Simulation summary

formula; symmetry; method; finite-temperature volume V at 300 K (MLIP, vibrations included) [A^3/atom]
Pt-Cu-Sn compound Pt₄Cu₃Sn; R3̄m, no. 166; a learned potential, at 300 K with vibrations, on a structure that the potential relaxed and DFT didn't; 14.58
Y2WN4; Pnma; a learned potential, at 300 K with vibrations, on a structure that the potential relaxed and DFT didn't; 15.36
Co5Be3GeSi; R3m; a learned potential, at 300 K with vibrations, on a structure that the potential relaxed and DFT didn't; 9.70